Computed values

At the HSE06 level, AsSCl (P21/c) shows a calculated Eg (direct) of 3.13 eV and a calculated energy gap including spin-orbit interaction of 2.96 eV.
According to HSE06, the lithium nickel platinum oxide Li2Ni2PtO6 (C2/m) has a calculated Eg (direct) of 1.99 eV and a calculated energy gap including spin-orbit interaction of 1.84 eV.